Relaxed structures from a DFT study of a Ge dangling bond (backed by two Ge and one O) near the interface of Al2O3 on Ge(001)

They can include metastable forms and reference structures, such as a clean host or a free molecule. Learned potentials proposed many of the starting structures, and made any amorphous part.

A reaction's end (Al52ClGe96H4O90, net moment 1 μB), relaxed in r2SCAN under constraints:
243
Lattice="11.3521 0 0 0 11.3521 0 0.9681 0.4424 29.8057" pbc="T T T"
O 8.507 8.754 0.084
Ge 4.98 10.606 0.392
Ge 2.03 1.966 0.521
Ge 4.374 4.245 0.498
Ge 7.448 1.446 0.67
Ge 10.553 4.909 0.709
Ge 1.044 6.557 0.816
Ge 7.431 7.462 0.837
Ge 9.857 9.721 0.882
Ge 3.32 0.339 1.888
Ge 5.943 2.95 1.916
Ge 0.246 3.056 1.891
Ge 5.78 8.824 1.943
Ge 3.038 5.753 1.962
Ge 8.81 5.872 2.097
Ge 0.203 8.484 2.083
Ge 8.732 0.084 2.172
Ge 1.704 10.155 3.21
Ge 4.414 7.293 3.317
Ge 10.224 1.59 3.37
Ge 7.284 4.442 3.357
Ge 4.585 1.626 3.495
Ge 1.699 4.325 3.453
Ge 7.274 10.03 3.516
Ge 10.134 7.253 3.621
Ge 3.024 8.717 4.747
Ge 0.299 0.17 4.758
Ge 8.73 3.008 4.763
Ge 5.873 5.89 4.763
Ge 5.923 0.157 4.894
Ge 3.099 2.97 4.894
Ge 0.255 5.769 4.863
Ge 8.706 8.678 4.954
Ge 10.13 4.398 6.233
Ge 4.489 4.467 6.235
Ge 1.631 7.283 6.218
Ge 4.445 10.093 6.226
Ge 10.181 10.145 6.232
Ge 1.656 1.557 6.272
Ge 7.341 1.602 6.254
Ge 7.271 7.24 6.287
Ge 5.896 3.027 7.65
Ge 11.532 2.986 7.637
Ge 3.053 5.871 7.639
Ge 11.553 8.685 7.647
Ge 3.057 0.137 7.677
Ge 8.757 0.195 7.664
Ge 8.727 5.826 7.66
Ge 5.854 8.693 7.656
Ge 1.583 4.448 9.027
Ge 4.46 1.594 9.076
Ge 10.145 1.599 9.098
Ge 7.325 4.414 9.075
Ge 4.449 7.284 9.068
Ge 10.124 7.272 9.089
Ge 1.617 10.092 9.071
Ge 7.296 10.119 9.057
Ge 2.934 2.979 10.439
Ge 5.899 5.867 10.424
Ge 5.903 0.195 10.501
Ge 11.566 0.175 10.474
Ge 8.722 3.006 10.511
Ge 11.562 5.862 10.513
Ge 3.007 8.671 10.478
Ge 8.697 8.706 10.497
Ge 4.365 4.473 11.704
Ge 4.416 10.108 11.846
Ge 10.172 4.39 11.925
Ge 7.274 7.26 11.9
Ge 10.127 10.168 11.884
Ge 1.548 1.576 11.976
Ge 7.312 1.615 11.958
Ge 1.587 7.331 11.965
Ge 5.708 3.089 13.124
Ge 3.062 5.844 13.244
Ge 8.764 5.849 13.273
Ge 5.797 8.689 13.259
Ge 2.994 11.465 13.321
Ge 8.822 0.23 13.392
Ge 11.507 8.807 13.368
Ge 11.444 2.928 13.484
Ge 7.206 4.418 14.506
Ge 4.509 1.518 14.607
Ge 7.276 10.104 14.559
Ge 1.729 4.357 14.66
Ge 4.403 7.259 14.727
Ge 10.138 7.296 14.728
Ge 1.55 10.221 14.91
Ge 9.974 1.675 15.18
Ge 6.249 0.459 15.884
Ge 7.6 2.539 15.945
Ge 11.79 5.965 15.931
Ge 6.191 6.099 15.958
Ge 8.509 8.627 16.006
Ge 3.076 2.826 16.078
Ge 2.804 8.491 16.138
Ge 11.857 0.501 16.617
O 7.287 7.389 16.62
O 1.619 7.154 16.811
Cl 9.071 4.809 17.007
O 1.741 1.971 17.098
H 5.853 0.343 17.361
O 6.574 3.082 17.371
O 3.682 9.255 17.412
O 9.113 9.519 17.354
O 3.69 3.49 17.62
H 9.28 3.001 17.746
O 5.823 5.804 17.699
O 11.754 11.023 18.128
O 9.014 2.2 18.262
O 6.545 9.226 18.277
Al 5.34 4.179 18.39
Al 6.643 7.368 18.511
Al 1.901 3.158 18.603
Al 1.072 6.745 18.575
Al 4.832 9.216 18.681
O 1.801 5.085 18.786
Al 7.234 2.339 18.971
Al 8.415 9.364 18.989
O 5.995 1.139 19.089
O 11.509 3.045 19.12
O 1.357 8.317 19.192
O 10.851 6.189 19.375
O 8.195 7.558 19.358
Al 11.772 9.762 19.398
O 5.085 7.683 19.528
O 6.65 3.848 19.706
Al 10.039 2.159 19.765
O 4.451 4.757 19.813
O 10.138 9.129 19.806
O 4.518 10.406 19.947
Al 11.244 4.574 20.11
O 7.826 10.605 20.119
O 2.593 3.001 20.237
Al 6.139 11.224 20.205
Al 2.799 4.924 20.331
Al 9.847 7.415 20.313
O 8.161 1.847 20.452
O 10.334 0.624 20.679
O 1.428 10.667 20.726
O 9.861 3.697 20.836
Al 5.698 4.392 21.123
O 3.041 6.566 21.094
Al 3.169 10.467 21.109
Al 4.607 7.493 21.244
O 1.158 4.959 21.296
Al 8.586 11.625 21.441
Al 11.712 0.38 21.729
Al 8.462 3.068 21.706
O 5.739 6.109 21.651
O 11.242 7.374 21.738
O 8.844 6.965 21.81
Al 2.784 2.382 21.889
Al 1.478 6.612 21.938
O 3.51 0.645 22.035
O 3.576 8.977 22.014
O 6.329 11.503 21.99
O 4.633 3.286 22.074
O 6.295 8.489 22.109
O 7.301 4.193 22.349
Al 7.141 6.959 22.271
O 1.031 1.869 22.352
O 8.869 1.621 22.668
O 8.546 10.293 22.745
Al 4.977 0.588 23.067
Al 10.102 7.094 23.059
Al 6.807 9.827 23.143
O 11.334 10.845 23.215
O 2.635 3.235 23.519
O 1.787 6.688 23.607
Al 4.357 3.441 23.823
Al 3.897 9.051 23.772
O 7.446 6.425 23.949
O 5.163 10.361 23.876
Al 9.811 10.22 24.031
Al 0.958 2.675 24.08
Al 7.153 4.578 24.11
O 10.436 5.765 24.231
O 10.054 8.425 24.209
O 4.884 1.807 24.331
Al 8.914 1.813 24.376
O 4.487 7.588 24.404
O 10.343 2.879 24.471
O 5.349 4.763 24.54
O 7.413 2.761 24.589
Al 1.095 10.891 24.62
Al 0.831 5.906 24.731
O 2.635 9.998 24.664
O 7.17 9.081 24.865
O 1.361 1.217 25.094
O 9.072 11.532 25.054
O 0.928 4.225 25.202
Al 9.976 4.398 25.407
Al 7.684 7.429 25.39
Al 4.931 6.324 25.452
O 11.246 10.045 25.628
O 8.195 4.714 25.69
Al 10.755 8.227 25.972
Al 5.213 1.449 26.078
O 12.056 6.958 26.154
O 6.613 11.705 26.208
Al 7.338 3.239 26.343
Al 6.456 9.945 26.294
O 9.081 7.609 26.436
Al 3.285 10.128 26.387
O 3.758 0.561 26.488
O 6.372 6.853 26.483
O 2.793 3.08 26.695
O 3.793 5.867 26.731
Al 2.16 1.423 26.811
O 5.699 2.959 26.841
Al 8.421 11.648 26.777
O 8.56 2.13 26.887
Al 0.942 3.825 26.978
O 2.787 8.493 26.984
O 4.913 9.577 26.982
O 10.485 4.054 27.067
Al 2.169 6.82 27.285
O 1.72 10.947 27.251
O 7.943 9.931 27.355
O 11.957 2.155 27.518
Al 11.285 10.551 27.473
Al 3.484 4.344 27.636
O 10.002 11.725 27.636
O 10.743 8.877 27.693
Al 10.165 2.269 27.784
O 1.798 5.078 27.891
Al 9.009 8.636 27.971
Al 6.408 6.805 28.289
Al 3.903 8.596 28.459
H 5.514 10.587 28.833
O 6.219 5.173 28.883
O 8.014 7.429 28.912
O 2.629 1.34 28.987
O 2.561 7.317 28.99
Al 2.155 11.015 29.02
H 10.94 5.098 29.137
O 5.273 7.777 29.093
O 11.79 10.781 29.332
O 9.585 2.625 29.428
O 3.949 3.766 29.384
O 3.321 9.9 29.486
O 7.289 0.777 29.641

A reaction's end (Al52ClGe96H4O90, net moment 1 μB), relaxed in r2SCAN:
243
Lattice="11.3521 0 0 0 11.3521 0 0.9681 0.4424 29.8057" pbc="T T T"
O 8.516 8.758 0.087
Ge 5.014 10.584 0.418
Ge 2.058 1.965 0.522
Ge 4.395 4.238 0.482
Ge 7.476 1.433 0.687
Ge 10.59 4.892 0.727
Ge 1.073 6.551 0.812
Ge 7.457 7.454 0.836
Ge 9.875 9.718 0.876
Ge 3.354 0.332 1.892
Ge 5.975 2.948 1.916
Ge 0.294 3.048 1.911
Ge 3.078 5.753 1.951
Ge 5.826 8.812 1.973
Ge 8.849 5.868 2.101
Ge 0.24 8.485 2.07
Ge 8.773 0.077 2.187
Ge 1.754 10.137 3.215
Ge 4.464 7.27 3.329
Ge 10.282 1.57 3.382
Ge 7.338 4.424 3.366
Ge 4.636 1.61 3.498
Ge 1.76 4.32 3.457
Ge 7.332 10.015 3.536
Ge 10.189 7.247 3.619
Ge 0.363 0.154 4.771
Ge 8.801 2.992 4.777
Ge 5.935 5.871 4.775
Ge 3.083 8.7 4.758
Ge 5.984 0.147 4.904
Ge 3.163 2.962 4.899
Ge 0.319 5.764 4.861
Ge 8.771 8.665 4.968
Ge 4.561 4.445 6.25
Ge 10.22 4.381 6.241
Ge 1.698 7.261 6.232
Ge 4.519 10.072 6.234
Ge 10.253 10.126 6.245
Ge 1.734 1.539 6.28
Ge 7.417 1.582 6.268
Ge 7.346 7.218 6.298
Ge 3.144 0.122 7.684
Ge 8.842 0.177 7.684
Ge 0.283 2.978 7.657
Ge 5.979 3.01 7.662
Ge 8.813 5.801 7.662
Ge 3.131 5.853 7.656
Ge 0.276 8.665 7.66
Ge 5.938 8.676 7.669
Ge 4.563 1.565 9.091
Ge 10.239 1.594 9.105
Ge 1.706 4.415 9.075
Ge 7.419 4.392 9.082
Ge 10.208 7.238 9.097
Ge 4.536 7.262 9.079
Ge 1.704 10.073 9.067
Ge 7.386 10.093 9.079
Ge 6 5.847 10.43
Ge 6.01 0.182 10.529
Ge 11.677 0.172 10.465
Ge 3.092 2.954 10.496
Ge 8.807 2.983 10.528
Ge 11.65 5.83 10.525
Ge 3.104 8.665 10.479
Ge 8.783 8.662 10.513
Ge 4.582 4.412 11.777
Ge 10.222 10.159 11.837
Ge 10.252 4.369 11.942
Ge 7.343 7.227 11.936
Ge 1.703 7.296 11.946
Ge 4.511 10.098 11.86
Ge 1.681 1.536 11.989
Ge 7.433 1.582 12.006
Ge 3.207 5.802 13.205
Ge 5.935 3.073 13.292
Ge 8.818 5.799 13.311
Ge 5.865 8.681 13.291
Ge 11.635 8.835 13.291
Ge 11.55 2.878 13.449
Ge 3.141 11.452 13.38
Ge 8.948 11.528 13.398
Ge 1.861 4.309 14.574
Ge 10.168 7.41 14.596
Ge 7.344 10.11 14.585
Ge 4.649 1.517 14.705
Ge 4.475 7.213 14.747
Ge 7.46 4.327 14.775
Ge 1.636 10.179 14.911
Ge 10.11 1.636 15.146
Ge 11.818 5.983 15.602
Ge 6.433 0.503 15.968
Ge 6.268 6.064 15.986
Ge 8.54 8.607 16.028
Ge 3.114 2.803 16.111
Ge 2.766 8.368 16.148
Ge 7.922 2.465 16.378
Ge 0.557 0.458 16.572
O 7.461 7.261 16.665
Cl 10.443 4.737 16.78
O 1.435 7.029 16.804
O 1.762 1.93 17.087
H 5.904 11.51 17.348
O 6.381 3.142 17.381
O 9.098 9.514 17.383
O 3.576 9.118 17.463
O 3.587 3.555 17.651
O 5.768 5.858 17.713
O 8.697 2.282 18.064
O 11.714 11.005 18.085
O 6.469 9.157 18.194
Al 5.245 4.23 18.399
H 8.349 5.111 18.436
Al 6.601 7.352 18.546
Al 1.826 3.135 18.589
Al 0.96 6.735 18.586
Al 4.776 9.172 18.688
O 1.664 5.068 18.814
Al 7.04 2.392 18.98
Al 8.353 9.373 18.996
O 11.424 2.998 19.066
O 5.775 1.246 19.197
O 1.263 8.316 19.152
O 10.756 6.206 19.392
O 8.135 7.586 19.401
Al 11.699 9.772 19.375
Al 9.855 2.194 19.561
O 5.057 7.675 19.578
O 6.582 3.925 19.744
O 4.359 4.79 19.828
O 10.066 9.161 19.838
O 4.443 10.386 19.928
Al 11.189 4.557 20.065
O 7.7 10.642 20.06
O 2.508 3.006 20.23
Al 6.015 11.277 20.219
Al 2.7 4.921 20.336
Al 9.784 7.438 20.349
O 8.089 1.874 20.359
O 10.24 0.673 20.575
O 9.742 3.731 20.697
O 1.35 10.686 20.696
Al 5.605 4.424 21.146
O 2.942 6.575 21.083
Al 3.088 10.472 21.094
O 1.059 4.95 21.305
Al 4.516 7.493 21.266
Al 8.525 11.654 21.368
Al 8.381 3.11 21.617
Al 11.608 0.427 21.659
O 5.643 6.123 21.707
O 8.77 6.974 21.83
O 11.17 7.389 21.751
Al 2.713 2.386 21.879
Al 1.392 6.603 21.943
O 3.44 0.648 22.023
O 3.505 8.986 22.009
O 6.256 11.521 21.993
O 4.554 3.298 22.072
O 6.236 8.51 22.119
O 0.955 1.886 22.327
Al 7.064 6.975 22.292
O 7.243 4.207 22.353
O 8.791 1.665 22.588
O 8.488 10.331 22.695
Al 4.901 0.6 23.067
Al 10.029 7.101 23.072
Al 6.751 9.861 23.126
O 11.259 10.879 23.164
O 2.563 3.241 23.507
O 1.731 6.683 23.604
Al 4.284 3.458 23.822
Al 3.846 9.063 23.764
O 5.103 10.376 23.876
O 7.386 6.435 23.964
Al 9.747 10.245 23.99
Al 0.885 2.685 24.056
Al 7.102 4.579 24.113
O 10.378 5.781 24.242
O 9.987 8.45 24.197
O 4.823 1.827 24.321
Al 8.852 1.829 24.299
O 10.282 2.887 24.441
O 4.436 7.599 24.394
O 5.295 4.769 24.535
O 7.362 2.757 24.596
O 2.578 10.01 24.644
Al 1.037 10.904 24.565
Al 12.126 5.914 24.735
O 7.13 9.114 24.852
O 9.016 11.565 25.015
O 1.306 1.225 25.061
O 0.863 4.229 25.193
Al 9.929 4.395 25.405
Al 4.898 6.339 25.443
Al 7.641 7.462 25.384
O 11.208 10.062 25.596
O 8.15 4.711 25.688
Al 10.714 8.249 25.955
Al 5.165 1.469 26.064
O 12.013 6.971 26.153
O 6.568 11.729 26.198
Al 6.414 9.971 26.286
Al 7.293 3.242 26.352
O 9.041 7.632 26.427
Al 3.237 10.137 26.368
O 3.715 0.57 26.46
O 6.336 6.879 26.479
O 2.761 3.086 26.66
O 3.767 5.872 26.722
Al 2.116 1.431 26.761
O 5.639 2.983 26.834
Al 8.384 11.677 26.754
O 8.495 2.146 26.949
Al 0.909 3.83 26.969
O 2.754 8.499 26.968
O 4.872 9.595 26.972
O 10.446 4.048 27.062
O 1.69 10.962 27.234
Al 2.144 6.823 27.275
O 7.908 9.957 27.342
Al 11.259 10.569 27.446
O 11.934 2.158 27.501
Al 3.472 4.335 27.61
O 9.977 11.739 27.593
O 10.71 8.902 27.671
Al 10.136 2.272 27.78
O 1.778 5.077 27.875
Al 8.978 8.663 27.959
Al 6.394 6.821 28.285
Al 3.882 8.61 28.437
O 6.242 5.182 28.875
O 7.999 7.453 28.911
H 5.539 10.546 28.869
O 2.613 1.356 28.995
O 2.55 7.32 28.976
Al 2.134 11.036 29.002
O 5.248 7.786 29.08
H 10.969 5.066 29.161
O 11.769 10.798 29.312
O 9.62 2.603 29.45
O 3.957 3.77 29.369
O 3.295 9.914 29.465
O 7.317 0.757 29.666

A reaction's end (Al52ClGe96H4O90, net moment 1 μB), relaxed in HSE06:
243
Lattice="11.3521 0 0 0 11.3521 0 0.9681 0.4424 29.8057" pbc="T T T"
O 8.528 8.746 0.082
Ge 5.005 10.566 0.442
Ge 2.053 1.962 0.529
Ge 4.383 4.239 0.487
Ge 7.46 1.429 0.678
Ge 10.595 4.887 0.745
Ge 1.073 6.555 0.813
Ge 7.464 7.455 0.823
Ge 9.874 9.714 0.865
Ge 3.343 0.322 1.901
Ge 5.965 2.943 1.917
Ge 0.302 3.046 1.932
Ge 3.073 5.751 1.96
Ge 5.837 8.803 1.987
Ge 8.842 5.864 2.104
Ge 0.234 8.484 2.075
Ge 8.773 0.079 2.177
Ge 1.749 10.131 3.224
Ge 4.466 7.264 3.338
Ge 10.281 1.564 3.388
Ge 7.331 4.417 3.368
Ge 4.63 1.605 3.504
Ge 1.759 4.321 3.473
Ge 7.339 10.016 3.54
Ge 10.184 7.241 3.624
Ge 0.357 0.143 4.78
Ge 8.794 2.985 4.78
Ge 5.93 5.862 4.783
Ge 3.08 8.694 4.764
Ge 5.98 0.141 4.91
Ge 3.159 2.956 4.911
Ge 0.312 5.759 4.874
Ge 8.769 8.661 4.976
Ge 1.697 7.256 6.242
Ge 4.515 10.063 6.244
Ge 1.727 1.531 6.288
Ge 7.414 1.574 6.276
Ge 4.557 4.437 6.261
Ge 10.208 4.37 6.252
Ge 7.339 7.211 6.304
Ge 10.251 10.117 6.257
Ge 8.834 0.163 7.694
Ge 0.269 2.962 7.669
Ge 5.974 3 7.671
Ge 3.126 5.843 7.668
Ge 8.801 5.794 7.675
Ge 0.273 8.655 7.672
Ge 5.929 8.662 7.681
Ge 3.136 11.465 7.694
Ge 4.556 1.557 9.098
Ge 10.232 1.57 9.126
Ge 1.689 4.407 9.079
Ge 7.406 4.383 9.098
Ge 4.531 7.248 9.1
Ge 10.204 7.228 9.109
Ge 1.699 10.061 9.085
Ge 7.381 10.075 9.09
Ge 6 0.165 10.532
Ge 3.072 2.945 10.493
Ge 8.8 2.971 10.537
Ge 5.989 5.831 10.461
Ge 11.639 5.819 10.539
Ge 3.09 8.644 10.499
Ge 8.78 8.647 10.531
Ge 11.667 11.497 10.496
Ge 4.536 4.404 11.795
Ge 4.507 10.081 11.865
Ge 10.22 10.121 11.884
Ge 1.676 1.533 11.997
Ge 7.421 1.567 12.004
Ge 10.245 4.352 11.955
Ge 7.36 7.203 11.961
Ge 1.68 7.282 11.974
Ge 3.164 5.795 13.247
Ge 5.896 3.042 13.269
Ge 5.877 8.666 13.284
Ge 8.825 5.763 13.354
Ge 11.613 8.773 13.364
Ge 3.128 11.437 13.374
Ge 8.943 11.531 13.405
Ge 11.542 2.87 13.46
Ge 1.806 4.309 14.637
Ge 7.361 10.089 14.58
Ge 4.638 1.488 14.701
Ge 4.476 7.222 14.734
Ge 10.207 7.293 14.715
Ge 7.401 4.285 14.755
Ge 1.647 10.168 14.911
Ge 10.109 1.634 15.15
Ge 11.833 5.913 15.896
Ge 6.418 0.461 15.962
Ge 6.239 6.057 15.981
Ge 8.555 8.585 16.024
Ge 3.109 2.786 16.095
Ge 2.833 8.412 16.146
Ge 7.867 2.438 16.365
Ge 0.566 0.45 16.554
O 7.398 7.293 16.648
O 1.612 7.103 16.822
O 1.757 1.925 17.072
Cl 9.175 5.112 17.32
H 5.877 11.465 17.335
O 6.365 3.111 17.385
O 3.659 9.195 17.43
O 9.098 9.495 17.379
O 3.579 3.547 17.633
H 9.999 4.166 17.641
O 5.789 5.841 17.716
O 8.682 2.232 18.047
O 11.708 11.019 18.075
O 6.505 9.174 18.243
Al 5.255 4.216 18.395
Al 1.84 3.169 18.548
Al 6.61 7.358 18.54
Al 1.044 6.785 18.593
Al 4.805 9.193 18.695
O 1.7 5.096 18.805
O 11.367 3.112 18.918
Al 7.042 2.378 18.982
Al 8.36 9.369 18.991
O 5.791 1.232 19.219
O 1.301 8.364 19.166
O 10.827 6.242 19.388
O 8.16 7.57 19.383
Al 11.709 9.799 19.369
Al 9.851 2.202 19.54
O 5.058 7.677 19.558
O 6.595 3.923 19.727
O 4.364 4.764 19.822
O 10.083 9.167 19.831
O 4.467 10.382 19.95
Al 11.215 4.591 20.055
O 7.733 10.649 20.069
O 2.462 3.003 20.212
Al 6.044 11.264 20.231
Al 2.712 4.917 20.332
Al 9.81 7.451 20.34
O 8.113 1.887 20.357
O 10.275 0.702 20.559
O 9.78 3.729 20.679
O 1.366 10.703 20.695
Al 5.623 4.421 21.129
O 2.953 6.575 21.069
Al 3.101 10.47 21.095
O 1.079 4.951 21.297
Al 4.528 7.495 21.251
Al 8.555 11.661 21.364
Al 8.413 3.117 21.612
Al 11.628 0.436 21.659
O 5.66 6.126 21.68
O 11.182 7.382 21.748
O 8.786 6.983 21.819
Al 2.721 2.388 21.867
Al 1.405 6.603 21.937
O 3.453 0.651 22.015
O 3.513 8.981 22.009
O 6.27 11.508 22.003
O 4.556 3.305 22.054
O 6.249 8.507 22.11
O 0.971 1.891 22.327
O 7.265 4.215 22.329
Al 7.078 6.975 22.276
O 8.825 1.671 22.578
O 8.506 10.334 22.686
Al 4.907 0.589 23.062
Al 10.039 7.102 23.065
Al 6.764 9.862 23.112
O 11.28 10.883 23.16
O 2.58 3.238 23.498
O 1.736 6.673 23.595
Al 4.3 3.451 23.805
Al 3.857 9.056 23.764
O 7.396 6.435 23.947
O 5.111 10.368 23.868
Al 9.767 10.245 23.975
Al 0.903 2.686 24.053
Al 7.111 4.582 24.091
O 10.387 5.782 24.234
O 10.002 8.453 24.185
O 4.833 1.821 24.307
Al 8.872 1.832 24.292
O 10.301 2.891 24.424
O 4.436 7.59 24.396
O 5.304 4.765 24.52
O 7.375 2.759 24.551
O 2.59 10.012 24.642
Al 1.051 10.907 24.567
Al 12.131 5.917 24.73
O 7.132 9.108 24.837
O 9.034 11.56 24.991
O 1.319 1.228 25.056
O 0.873 4.232 25.184
Al 9.937 4.391 25.388
Al 4.896 6.329 25.442
Al 7.636 7.457 25.373
O 11.217 10.061 25.585
O 8.158 4.702 25.659
Al 10.712 8.251 25.941
Al 5.177 1.46 26.051
O 12.019 6.983 26.139
O 6.581 11.721 26.17
Al 7.308 3.226 26.306
Al 6.416 9.967 26.267
O 9.038 7.629 26.409
Al 3.244 10.145 26.366
O 3.717 0.581 26.461
O 6.337 6.87 26.471
O 2.752 3.095 26.683
O 3.762 5.871 26.724
Al 8.396 11.664 26.719
Al 2.116 1.438 26.761
O 5.674 2.96 26.811
O 8.523 2.134 26.874
Al 0.902 3.832 26.96
O 10.445 4.049 27.045
O 2.757 8.508 26.969
O 4.875 9.604 26.955
O 1.689 10.97 27.224
Al 2.139 6.838 27.271
O 7.91 9.955 27.319
Al 11.258 10.567 27.434
O 11.925 2.161 27.485
Al 3.434 4.358 27.631
O 9.975 11.733 27.579
O 10.699 8.903 27.65
Al 10.131 2.267 27.757
O 1.756 5.094 27.866
Al 8.971 8.659 27.938
Al 6.386 6.822 28.28
Al 3.876 8.616 28.434
O 6.23 5.196 28.892
O 7.992 7.463 28.904
H 5.538 10.511 28.896
O 2.584 1.36 29.009
O 2.543 7.324 28.976
Al 2.128 11.037 28.991
O 5.242 7.792 29.064
H 10.979 5.043 29.18
O 11.766 10.779 29.297
O 9.572 2.595 29.41
O 3.942 3.775 29.378
O 3.291 9.922 29.452
O 7.29 0.75 29.698
